Relaxed structures from a DFT study of the reaction N-H* + Si(NCO)4 → N-Si(NCO)3* + HNCO (first ligand exchange) on β-Si3N4(0001) with 6.0 NH2 and 6.0 NH per nm²

They can include metastable forms, forms that only their symmetry keeps from distorting, and reference structures, such as a clean host or a free molecule. Many lattices were held, and may come from another functional. Learned potentials proposed many of the starting structures, and made any amorphous part.

A slab (4 C, 45 H, 73 N, 4 O and 46 Si atoms), relaxed in r2SCAN+rVV10 with the first 60 atoms held:
172
Lattice="13.1581 0 0 -6.5791 11.3953 0 0 0 27.5" pbc="T T F"
H 10.907 0.976 6
H 6.859 1.361 6
H 1.971 1.461 6
H 4.328 4.775 6
H 0.28 5.159 6
H 8.55 5.26 6
H -2.251 8.573 6
H 6.859 8.958 6
H 1.971 9.058 6
H 4.546 1.866 6.36
H -0.657 2.727 6.36
H 9.269 3.005 6.359
H -2.033 5.664 6.36
H 5.922 6.525 6.36
H 2.689 6.803 6.359
H 4.546 9.463 6.36
H -0.657 10.323 6.36
H -3.89 10.602 6.359
N 8.772 0 7.197
Si 10.487 0.212 7.197
Si 7.731 1.379 7.197
Si 1.52 2.207 7.197
N -0.203 2.392 7.197
N 4.609 2.426 7.197
N 8.752 2.779 7.197
N 2.193 3.798 7.197
Si 3.908 4.011 7.197
Si 1.152 5.177 7.197
Si 8.099 6.006 7.197
N -1.97 6.225 7.197
N 6.376 6.191 7.197
N 2.173 6.577 7.197
N -4.386 7.597 7.197
Si -2.672 7.809 7.197
Si 7.731 8.975 7.197
Si 1.52 9.804 7.197
N -0.203 9.989 7.197
N 4.609 10.023 7.197
N -4.406 10.375 7.197
N 4.386 0 8.649
N 10.985 1.02 8.649
N 1.97 1.372 8.649
N 6.783 1.406 8.649
Si 5.059 1.591 8.649
Si -1.152 2.42 8.649
Si 9.251 3.586 8.649
N -2.193 3.799 8.649
N 4.406 4.818 8.649
N 0.203 5.205 8.649
N 8.549 5.171 8.649
Si -1.52 5.389 8.649
Si 5.427 6.218 8.649
Si 2.672 7.384 8.649
N 4.386 7.597 8.649
N -2.173 8.617 8.649
N 1.97 8.969 8.649
N 6.782 9.003 8.649
Si 5.059 9.188 8.649
Si -1.152 10.017 8.649
Si -3.908 11.183 8.649
N 8.771 0 10.124
Si 10.49 0.203 10.099
Si 7.738 1.389 10.1
Si 1.507 2.208 10.101
N -0.218 2.391 10.091
N 4.62 2.412 10.097
N 8.757 2.793 10.093
N 2.193 3.798 10.128
Si 3.914 3.997 10.102
Si 1.16 5.189 10.099
Si 8.086 6.006 10.101
N -1.962 6.212 10.093
N 6.36 6.19 10.095
N 2.181 6.592 10.094
N -4.384 7.595 10.129
Si -2.663 7.797 10.101
Si 7.741 8.984 10.1
Si 1.507 9.805 10.101
N -0.219 9.986 10.096
N 4.617 10.011 10.098
N -4.397 10.388 10.095
N 10.979 1.012 11.547
Si -1.163 2.408 11.55
N 0.214 5.216 11.549
N 1.955 1.375 11.553
N 6.798 1.413 11.556
Si 5.08 1.588 11.561
Si 9.246 3.599 11.555
N -2.194 3.798 11.644
N 4.41 4.799 11.555
N 8.529 5.172 11.555
Si -1.504 5.384 11.553
Si 5.414 6.203 11.555
Si 2.665 7.403 11.557
N -2.17 8.6 11.557
N 1.96 8.979 11.555
N 6.8 9.002 11.555
Si 5.08 9.181 11.552
Si -1.159 10.003 11.561
Si -3.908 11.2 11.556
N 4.391 -0.001 11.654
N 4.387 7.595 11.653
N -0.156 2.416 12.928
N 4.58 2.458 12.945
N 8.752 2.726 12.938
N -2.019 6.248 12.934
N 6.421 6.211 12.938
N 2.172 6.514 12.933
N -0.153 10.001 12.946
N 4.6 10.076 12.927
N -4.406 10.324 12.937
Si 10.486 0.239 13.017
Si 7.73 1.358 13.016
Si 1.538 2.205 13.019
Si 3.899 4.024 13.02
Si 1.141 5.151 13.011
Si 8.115 6.001 13.018
Si -2.684 7.819 13.015
Si 7.731 8.96 13.015
Si 1.543 9.812 13.027
N 8.787 0 13.164
N 2.195 3.795 13.172
N 8.768 7.591 13.179
H 4.166 1.824 13.632
H 9.511 2.678 13.621
H -0.494 3.097 13.61
H -2.437 5.613 13.615
H 2.933 6.449 13.612
H 6.053 6.854 13.636
H -3.657 10.288 13.63
H -0.494 10.67 13.638
H 4.655 9.52 13.77
N 10.926 1.142 14.418
N 6.743 1.272 14.434
N 2.1 1.388 14.421
N 4.323 4.939 14.426
N 0.135 5.066 14.409
N 8.677 5.173 14.425
H 1.549 8.013 14.43
N -2.24 8.71 14.43
H 11.906 1.365 14.535
N 6.749 8.926 14.452
N 1.907 8.964 14.501
H 1.843 0.429 14.599
H 6.095 2.028 14.608
H 8.375 4.218 14.565
H 5.305 5.099 14.602
H -0.544 5.797 14.571
H -1.251 8.884 14.562
H 2.904 8.862 14.661
H 6.335 9.801 14.748
H 7.231 8.51 15.239
H 10.526 0.795 15.279
H 7.263 1.02 15.266
H 2.191 1.926 15.27
H 3.831 4.675 15.27
H 0.606 4.779 15.256
H 8.644 5.706 15.284
H -2.654 8.347 15.28
O 4.282 0.239 16.438
O 4.173 10.058 16.526
C -1.413 10.892 16.592
N -0.499 10.12 16.709
O 1.95 5.705 17.006
C 1.308 6.675 17.11
C 3.138 9.978 17.059
N 0.594 7.638 17.2
Si 0.56 9.262 17.687
N 2.113 9.945 17.689
N -0.013 9.31 19.279
C 0.183 9.483 20.452
O 0.308 9.641 21.6

A slab (4 C, 45 H, 73 N, 4 O and 46 Si atoms), relaxed in r2SCAN+rVV10 with the first 60 atoms held:
172
Lattice="13.1581 0 0 -6.5791 11.3953 0 0 0 27.5" pbc="T T F"
H 10.907 0.976 6
H 6.859 1.361 6
H 1.971 1.461 6
H 4.328 4.775 6
H 0.28 5.159 6
H 8.55 5.26 6
H -2.251 8.573 6
H 6.859 8.958 6
H 1.971 9.058 6
H 4.546 1.866 6.36
H -0.657 2.727 6.36
H 9.269 3.005 6.359
H -2.033 5.664 6.36
H 5.922 6.525 6.36
H 2.689 6.803 6.359
H 4.546 9.463 6.36
H -0.657 10.323 6.36
H -3.89 10.602 6.359
N 8.772 0 7.197
Si 10.487 0.212 7.197
Si 7.731 1.379 7.197
Si 1.52 2.207 7.197
N -0.203 2.392 7.197
N 4.609 2.426 7.197
N 8.752 2.779 7.197
N 2.193 3.798 7.197
Si 3.908 4.011 7.197
Si 1.152 5.177 7.197
Si 8.099 6.006 7.197
N -1.97 6.225 7.197
N 6.376 6.191 7.197
N 2.173 6.577 7.197
N -4.386 7.597 7.197
Si -2.672 7.809 7.197
Si 7.731 8.975 7.197
Si 1.52 9.804 7.197
N -0.203 9.989 7.197
N 4.609 10.023 7.197
N -4.406 10.375 7.197
N 4.386 0 8.649
N 10.985 1.02 8.649
N 1.97 1.372 8.649
N 6.783 1.406 8.649
Si 5.059 1.591 8.649
Si -1.152 2.42 8.649
Si 9.251 3.586 8.649
N -2.193 3.799 8.649
N 4.406 4.818 8.649
N 0.203 5.205 8.649
N 8.549 5.171 8.649
Si -1.52 5.389 8.649
Si 5.427 6.218 8.649
Si 2.672 7.384 8.649
N 4.386 7.597 8.649
N -2.173 8.617 8.649
N 1.97 8.969 8.649
N 6.782 9.003 8.649
Si 5.059 9.188 8.649
Si -1.152 10.017 8.649
Si -3.908 11.183 8.649
N 8.769 -0.001 10.128
Si 10.49 0.206 10.1
Si 7.738 1.392 10.101
Si 1.507 2.207 10.102
N -0.218 2.39 10.092
N 4.619 2.411 10.096
N 8.759 2.794 10.093
N 2.193 3.798 10.127
Si 3.913 3.996 10.1
Si 1.158 5.185 10.099
Si 8.088 6.008 10.1
N -1.962 6.213 10.093
N 6.362 6.191 10.094
N 2.179 6.591 10.092
N -4.385 7.598 10.129
Si -2.664 7.798 10.102
Si 7.739 8.986 10.103
Si 1.507 9.806 10.096
N -0.218 9.983 10.098
N 4.612 10.01 10.101
N -4.398 10.388 10.096
N 10.97 1.019 11.546
N 0.214 5.22 11.549
Si 2.672 7.392 11.548
N 1.958 1.376 11.553
N 6.798 1.419 11.556
Si 5.078 1.586 11.559
Si -1.163 2.41 11.553
Si 9.25 3.605 11.552
N -2.191 3.802 11.645
N 4.409 4.801 11.552
N 8.531 5.177 11.553
Si -1.504 5.388 11.554
Si 5.418 6.201 11.552
N -2.169 8.599 11.558
N 1.967 8.977 11.556
N 6.797 9.005 11.561
Si 5.079 9.184 11.558
Si -1.161 10 11.561
Si -3.909 11.2 11.557
N 4.389 7.593 11.652
N -2.187 11.392 11.655
N -0.154 2.409 12.93
N 4.574 2.455 12.94
N 8.754 2.739 12.935
N 6.424 6.21 12.935
N -2.012 6.255 12.936
N 2.178 6.51 12.934
N -0.146 10 12.947
N 4.579 10.072 12.934
N -4.411 10.332 12.941
Si 10.492 0.249 13.026
Si 7.722 1.384 13.022
Si 1.542 2.202 13.021
Si 3.898 4.02 13.016
Si 1.135 5.143 13.014
Si 8.12 6.001 13.02
Si -2.684 7.823 13.023
Si 7.736 8.962 13.019
Si 1.543 9.852 12.989
N 8.782 0.018 13.177
N 2.195 3.795 13.16
N 8.768 7.591 13.171
H 4.162 1.823 13.629
H 9.512 2.696 13.617
H -0.495 3.084 13.616
H -2.417 5.619 13.624
H 2.967 6.385 13.577
H -3.659 10.296 13.631
H -0.496 10.655 13.648
H 6.028 6.809 13.654
H 4.907 9.628 13.787
H 1.643 7.927 14.204
H 3.036 8.707 14.297
N 10.918 1.155 14.418
N 6.734 1.317 14.427
N 2.116 1.4 14.43
N 4.321 4.935 14.419
N 0.14 5.064 14.413
N 8.677 5.179 14.427
N -2.261 8.727 14.425
N 2.031 8.859 14.417
N 6.758 8.965 14.463
H 1.83 0.452 14.622
H 11.883 1.39 14.596
H 6.074 2.067 14.58
H 8.368 4.23 14.584
H 5.306 5.069 14.602
H -0.53 5.799 14.588
H -1.286 8.91 14.617
H 6.56 9.877 14.861
H 7.157 8.401 15.205
H 10.414 0.914 15.259
H 7.228 1.074 15.276
H 2.147 1.958 15.274
H 3.829 4.655 15.26
H 0.603 4.756 15.258
H 8.683 5.72 15.281
H -2.759 8.473 15.268
N 0.306 9.904 16.024
N 3.323 10.08 16.241
Si 1.837 9.18 16.384
N 1.925 7.455 16.535
C -0.585 10.488 16.591
C 2.137 6.302 16.725
C 4.433 10.257 16.656
O 2.324 5.149 16.892
O 5.537 10.478 16.987
O -1.491 11.063 17.048
N 1.7 9.468 18.131
C 1.883 9.167 19.275
O 2.034 8.921 20.413

A slab (4 C, 45 H, 73 N, 4 O and 46 Si atoms), relaxed in r2SCAN+rVV10 with the first 60 atoms held:
172
Lattice="13.1581 0 0 -6.5791 11.3953 0 0 0 27.5" pbc="T T F"
H 10.907 0.976 6
H 6.859 1.361 6
H 1.971 1.461 6
H 4.328 4.775 6
H 0.28 5.159 6
H 8.55 5.26 6
H -2.251 8.573 6
H 6.859 8.958 6
H 1.971 9.058 6
H 4.546 1.866 6.36
H -0.657 2.727 6.36
H 9.269 3.005 6.359
H -2.033 5.664 6.36
H 5.922 6.525 6.36
H 2.689 6.803 6.359
H 4.546 9.463 6.36
H -0.657 10.323 6.36
H -3.89 10.602 6.359
N 8.772 0 7.197
Si 10.487 0.212 7.197
Si 7.731 1.379 7.197
Si 1.52 2.207 7.197
N -0.203 2.392 7.197
N 4.609 2.426 7.197
N 8.752 2.779 7.197
N 2.193 3.798 7.197
Si 3.908 4.011 7.197
Si 1.152 5.177 7.197
Si 8.099 6.006 7.197
N -1.97 6.225 7.197
N 6.376 6.191 7.197
N 2.173 6.577 7.197
N -4.386 7.597 7.197
Si -2.672 7.809 7.197
Si 7.731 8.975 7.197
Si 1.52 9.804 7.197
N -0.203 9.989 7.197
N 4.609 10.023 7.197
N -4.406 10.375 7.197
N 4.386 0 8.649
N 10.985 1.02 8.649
N 1.97 1.372 8.649
N 6.783 1.406 8.649
Si 5.059 1.591 8.649
Si -1.152 2.42 8.649
Si 9.251 3.586 8.649
N -2.193 3.799 8.649
N 4.406 4.818 8.649
N 0.203 5.205 8.649
N 8.549 5.171 8.649
Si -1.52 5.389 8.649
Si 5.427 6.218 8.649
Si 2.672 7.384 8.649
N 4.386 7.597 8.649
N -2.173 8.617 8.649
N 1.97 8.969 8.649
N 6.782 9.003 8.649
Si 5.059 9.188 8.649
Si -1.152 10.017 8.649
Si -3.908 11.183 8.649
N 8.77 -0.001 10.124
Si 10.491 0.206 10.101
Si 7.74 1.394 10.101
Si 1.506 2.206 10.102
N -0.219 2.391 10.094
N 4.62 2.412 10.096
N 8.759 2.795 10.094
N 2.192 3.797 10.123
Si 3.912 3.996 10.1
Si 1.156 5.182 10.099
Si 8.089 6.009 10.101
N -1.963 6.213 10.093
N 6.362 6.19 10.096
N 2.179 6.587 10.089
N -4.386 7.599 10.123
Si -2.666 7.798 10.102
Si 7.738 8.988 10.106
Si 1.506 9.808 10.088
N -0.218 9.983 10.098
N 4.61 10.008 10.102
N -4.398 10.39 10.096
N 10.967 1.022 11.548
Si 2.678 7.39 11.536
N 1.967 8.974 11.544
N 1.959 1.378 11.553
N 6.802 1.417 11.555
Si 5.085 1.586 11.558
Si -1.165 2.41 11.556
Si 9.248 3.608 11.555
N -2.191 3.804 11.647
N 4.398 4.805 11.554
N 0.214 5.227 11.552
N 8.535 5.181 11.553
Si -1.507 5.391 11.558
Si 5.418 6.199 11.555
N 4.388 7.591 11.642
N -2.17 8.597 11.557
N 6.799 9.011 11.568
Si 5.079 9.184 11.56
Si -1.165 9.996 11.56
Si -3.905 11.203 11.556
N -2.183 11.392 11.651
N -0.156 2.401 12.934
N 4.585 2.457 12.937
N 8.748 2.744 12.938
N 6.423 6.202 12.936
N -2.009 6.258 12.939
N 2.187 6.523 12.949
N 4.573 10.053 12.95
N -4.399 10.338 12.942
Si 10.494 0.239 13.024
Si 7.721 1.386 13.027
Si 1.541 2.204 13.023
Si 3.899 4.012 13.017
Si 1.131 5.148 13.018
Si 8.12 6.003 13.024
Si -2.683 7.824 13.027
Si 7.746 8.97 13.028
Si 1.532 9.863 12.958
N -0.151 9.985 12.951
N 8.782 0.016 13.158
N 2.191 3.8 13.153
N 8.769 7.593 13.153
H 3.008 6.338 13.541
H 4.201 1.827 13.643
H 9.491 2.72 13.636
H -0.508 3.055 13.635
H -2.409 5.627 13.636
H -3.635 10.287 13.62
H 5.983 6.655 13.73
H 5.146 9.746 13.746
H -0.503 10.629 13.661
H 1.957 7.867 14.018
H 3.206 8.899 14.085
N 2.196 8.86 14.308
N 10.911 1.11 14.439
N 6.745 1.288 14.431
N 2.128 1.41 14.43
N 4.29 4.921 14.429
N 0.147 5.08 14.421
N 8.675 5.192 14.438
N -2.268 8.731 14.427
N 6.788 9.076 14.468
H 1.889 0.447 14.607
H 8.345 4.25 14.595
H -0.524 5.815 14.596
H 11.873 1.325 14.654
H 6.106 2.035 14.658
H 5.252 5.051 14.709
H -1.297 8.892 14.655
H 6.831 9.957 14.968
H 6.85 8.317 15.137
H 3.721 4.704 15.239
H 7.185 0.891 15.251
H 10.369 0.892 15.264
H 2.153 1.956 15.28
H 0.606 4.777 15.27
H 8.602 5.743 15.285
H -2.806 8.524 15.259
N 0.517 9.841 16.017
N 3.723 8.04 16.129
Si 2.089 8.972 16.125
C 4.745 7.447 16.228
O 5.78 6.862 16.302
C -0.422 10.279 16.619
N 2.861 10.335 16.888
N 1.344 7.625 16.952
C 1.599 6.457 17.08
O -1.377 10.735 17.13
O 1.782 5.307 17.217
C 3.999 10.597 17.195
O 5.077 10.931 17.496

A slab (4 C, 45 H, 73 N, 4 O and 46 Si atoms), relaxed in r2SCAN+rVV10 with the first 60 atoms held:
172
Lattice="13.1581 0 0 -6.5791 11.3953 0 0 0 27.5" pbc="T T F"
H 10.907 0.976 6
H 6.859 1.361 6
H 1.971 1.461 6
H 4.328 4.775 6
H 0.28 5.159 6
H 8.55 5.26 6
H -2.251 8.573 6
H 6.859 8.958 6
H 1.971 9.058 6
H 4.546 1.866 6.36
H -0.657 2.727 6.36
H 9.269 3.005 6.359
H -2.033 5.664 6.36
H 5.922 6.525 6.36
H 2.689 6.803 6.359
H 4.546 9.463 6.36
H -0.657 10.323 6.36
H -3.89 10.602 6.359
N 8.772 0 7.197
Si 10.487 0.212 7.197
Si 7.731 1.379 7.197
Si 1.52 2.207 7.197
N -0.203 2.392 7.197
N 4.609 2.426 7.197
N 8.752 2.779 7.197
N 2.193 3.798 7.197
Si 3.908 4.011 7.197
Si 1.152 5.177 7.197
Si 8.099 6.006 7.197
N -1.97 6.225 7.197
N 6.376 6.191 7.197
N 2.173 6.577 7.197
N -4.386 7.597 7.197
Si -2.672 7.809 7.197
Si 7.731 8.975 7.197
Si 1.52 9.804 7.197
N -0.203 9.989 7.197
N 4.609 10.023 7.197
N -4.406 10.375 7.197
N 4.386 0 8.649
N 10.985 1.02 8.649
N 1.97 1.372 8.649
N 6.783 1.406 8.649
Si 5.059 1.591 8.649
Si -1.152 2.42 8.649
Si 9.251 3.586 8.649
N -2.193 3.799 8.649
N 4.406 4.818 8.649
N 0.203 5.205 8.649
N 8.549 5.171 8.649
Si -1.52 5.389 8.649
Si 5.427 6.218 8.649
Si 2.672 7.384 8.649
N 4.386 7.597 8.649
N -2.173 8.617 8.649
N 1.97 8.969 8.649
N 6.782 9.003 8.649
Si 5.059 9.188 8.649
Si -1.152 10.017 8.649
Si -3.908 11.183 8.649
Si 10.495 0.2 10.104
Si 7.741 1.394 10.101
Si 1.505 2.21 10.1
N -0.221 2.387 10.095
N 4.623 2.417 10.092
N 8.763 2.791 10.093
N 2.19 3.801 10.121
Si 3.911 3.999 10.102
Si 1.156 5.189 10.103
Si 8.085 6.008 10.102
N -1.961 6.21 10.094
N 6.359 6.189 10.095
N 2.176 6.596 10.099
N -4.385 7.598 10.121
Si -2.666 7.794 10.098
Si 7.738 8.987 10.105
Si 1.506 9.807 10.092
N -0.216 9.985 10.094
N 4.612 10.006 10.103
N -4.398 10.39 10.089
N 2.192 11.393 10.137
N 1.96 1.385 11.547
Si 9.254 3.611 11.55
Si -1.175 10.003 11.546
Si -3.907 11.209 11.542
N 4.394 0.004 11.631
N 10.979 1 11.561
N 6.803 1.423 11.56
Si 5.08 1.59 11.552
Si -1.163 2.403 11.559
N -2.186 3.799 11.643
N 4.398 4.802 11.555
N 0.218 5.23 11.559
N 8.532 5.176 11.552
Si -1.503 5.388 11.559
Si 5.414 6.199 11.557
Si 2.676 7.394 11.556
N 4.387 7.594 11.645
N -2.164 8.595 11.551
N 1.953 8.975 11.561
N 6.801 9.016 11.562
Si 5.085 9.181 11.564
N -0.154 2.403 12.935
N 4.573 2.447 12.933
N 8.772 2.736 12.933
N 6.415 6.199 12.935
N -2.017 6.253 12.94
N -0.165 10.032 12.936
N 4.557 10.046 12.943
N -4.392 10.337 12.911
Si 10.496 0.228 13.038
Si 7.727 1.397 13.024
Si 1.543 2.205 13.02
Si 3.904 4.016 13.027
Si 1.141 5.154 13.025
Si 8.108 6.004 13.021
N 2.165 6.548 12.969
Si -2.701 7.821 13.01
Si 7.744 8.981 13.03
Si 1.521 9.873 12.957
N 8.76 7.592 13.145
N 8.778 0.017 13.205
N 2.194 3.801 13.158
H 4.162 1.816 13.624
H 9.523 2.71 13.623
H -0.502 3.061 13.633
H -2.449 5.626 13.622
H 2.958 6.438 13.614
H -3.665 10.326 13.627
H -0.51 10.718 13.609
H 6.02 6.766 13.682
H 4.62 9.482 13.79
H 1.516 7.916 14.148
N 10.924 1.117 14.443
N 6.745 1.341 14.441
N 2.118 1.39 14.42
N 4.313 4.888 14.435
N 0.154 5.086 14.431
N 8.671 5.187 14.434
N -2.287 8.729 14.411
N 1.853 8.865 14.44
N 6.868 9.024 14.483
H 1.83 0.442 14.612
H 11.894 1.317 14.639
H 6.068 2.086 14.557
H 8.336 4.241 14.56
H -0.563 5.78 14.585
H -1.313 8.906 14.6
H 5.266 5.1 14.691
H 2.896 8.602 14.653
H 6.349 9.822 14.81
H 7.071 8.371 15.224
H 10.394 0.922 15.28
H 7.287 1.218 15.29
H 2.207 1.936 15.266
H 3.742 4.744 15.257
H 0.608 4.793 15.285
H 8.507 5.722 15.281
H -2.776 8.447 15.252
N 4.061 8.077 15.577
C 4.98 7.399 15.917
Si 1.411 9.273 16.11
O 5.923 6.736 16.246
N -0.101 9.995 16.191
C -0.99 10.769 16.412
O 4.695 0.09 16.619
N 2.528 10.379 16.736
C 1.856 6.746 17.005
N 1.297 7.815 16.967
C 3.71 10.405 17.007
O 2.307 5.676 17.104
O 4.821 10.569 17.307

A slab (4 C, 45 H, 73 N, 4 O and 46 Si atoms), relaxed in r2SCAN+rVV10 with the first 60 atoms held:
172
Lattice="13.1581 0 0 -6.5791 11.3953 0 0 0 27.5" pbc="T T F"
H 10.907 0.976 6
H 6.859 1.361 6
H 1.971 1.461 6
H 4.328 4.775 6
H 0.28 5.159 6
H 8.55 5.26 6
H -2.251 8.573 6
H 6.859 8.958 6
H 1.971 9.058 6
H 4.546 1.866 6.36
H -0.657 2.727 6.36
H 9.269 3.005 6.359
H -2.033 5.664 6.36
H 5.922 6.525 6.36
H 2.689 6.803 6.359
H 4.546 9.463 6.36
H -0.657 10.323 6.36
H -3.89 10.602 6.359
N 8.772 0 7.197
Si 10.487 0.212 7.197
Si 7.731 1.379 7.197
Si 1.52 2.207 7.197
N -0.203 2.392 7.197
N 4.609 2.426 7.197
N 8.752 2.779 7.197
N 2.193 3.798 7.197
Si 3.908 4.011 7.197
Si 1.152 5.177 7.197
Si 8.099 6.006 7.197
N -1.97 6.225 7.197
N 6.376 6.191 7.197
N 2.173 6.577 7.197
N -4.386 7.597 7.197
Si -2.672 7.809 7.197
Si 7.731 8.975 7.197
Si 1.52 9.804 7.197
N -0.203 9.989 7.197
N 4.609 10.023 7.197
N -4.406 10.375 7.197
N 4.386 0 8.649
N 10.985 1.02 8.649
N 1.97 1.372 8.649
N 6.783 1.406 8.649
Si 5.059 1.591 8.649
Si -1.152 2.42 8.649
Si 9.251 3.586 8.649
N -2.193 3.799 8.649
N 4.406 4.818 8.649
N 0.203 5.205 8.649
N 8.549 5.171 8.649
Si -1.52 5.389 8.649
Si 5.427 6.218 8.649
Si 2.672 7.384 8.649
N 4.386 7.597 8.649
N -2.173 8.617 8.649
N 1.97 8.969 8.649
N 6.782 9.003 8.649
Si 5.059 9.188 8.649
Si -1.152 10.017 8.649
Si -3.908 11.183 8.649
Si 10.492 0.2 10.104
Si 7.74 1.391 10.102
Si 1.503 2.207 10.102
N -0.221 2.39 10.096
N 4.62 2.417 10.092
N 8.761 2.792 10.094
N 2.192 3.799 10.131
Si 3.912 3.998 10.097
Si 1.158 5.189 10.102
Si 8.087 6.006 10.103
N -1.962 6.21 10.094
N 6.36 6.189 10.095
N 2.183 6.59 10.094
N -4.386 7.597 10.128
Si -2.664 7.796 10.101
Si 7.739 8.987 10.101
Si 1.503 9.803 10.102
N -0.219 9.987 10.092
N 4.614 10.008 10.096
N -4.4 10.39 10.091
N 2.192 11.392 10.137
Si 5.079 1.583 11.548
Si 2.673 7.399 11.55
Si -1.17 10.006 11.549
Si -3.911 11.202 11.549
N 4.386 0.003 11.629
N 10.986 0.997 11.561
N 1.949 1.377 11.555
N 6.798 1.426 11.556
Si -1.166 2.403 11.559
Si 9.247 3.603 11.556
N -2.192 3.797 11.644
N 4.41 4.803 11.555
N 0.217 5.227 11.557
N 8.526 5.173 11.559
Si -1.506 5.385 11.557
Si 5.422 6.208 11.557
N -2.165 8.597 11.553
N 1.942 8.966 11.563
N 6.797 9.02 11.555
Si 5.079 9.187 11.558
N 4.389 7.597 11.652
N -0.16 2.413 12.938
N 4.556 2.438 12.931
N 8.761 2.724 12.936
N -2.02 6.25 12.935
N 6.417 6.22 12.947
N 2.201 6.502 12.94
N -0.168 10.046 12.927
N 4.552 10.049 12.937
N -4.39 10.327 12.928
Si 10.474 0.229 13.033
Si 7.72 1.373 13.024
Si 1.531 2.197 13.026
Si 3.886 4.001 12.994
Si 1.136 5.148 13.023
Si 8.118 6.01 13.026
Si -2.683 7.823 13.019
Si 7.735 8.972 13.015
Si 1.519 9.824 13.012
N 8.766 0.002 13.199
N 2.19 3.792 13.175
N -4.388 7.6 13.168
H 4.129 1.802 13.608
H 9.518 2.679 13.62
H -0.508 3.075 13.633
H -2.435 5.621 13.624
H 2.993 6.396 13.573
H 6.093 6.922 13.617
H -3.637 10.287 13.617
H -0.512 10.725 13.608
H 4.233 9.413 13.665
H 1.831 7.885 14.157
N 10.908 1.126 14.437
N 6.719 1.319 14.424
N 2.107 1.383 14.43
N 4.395 4.847 14.445
N 0.147 5.092 14.425
N 8.671 5.187 14.434
N -2.234 8.725 14.414
N 1.94 8.88 14.403
N 6.748 8.935 14.423
H 5.411 4.915 14.474
H -1.252 8.922 14.546
H 1.82 0.428 14.593
H 11.883 1.325 14.608
H 6.045 2.061 14.554
H 8.387 4.226 14.569
H -0.54 5.819 14.573
H 6.133 9.723 14.569
H 10.425 0.849 15.282
H 7.209 1.099 15.282
H 2.088 1.923 15.285
H 4.066 4.336 15.263
H 0.612 4.823 15.282
H 8.604 5.721 15.292
H -2.689 8.467 15.28
H 7.26 8.737 15.275
H 4.42 6.365 15.491
Si 1.821 9.205 16.044
N 4.719 7.02 16.244
N 0.51 10.203 16.462
C 5.875 7.043 16.603
N 3.164 10.056 16.664
C -0.622 10.542 16.662
N 1.621 7.741 16.903
C 4.344 10.015 16.89
O -1.707 10.921 16.872
C 1.874 6.572 16.968
O 6.967 7.139 17.016
O 2.068 5.422 17.078
O 5.485 10.066 17.133
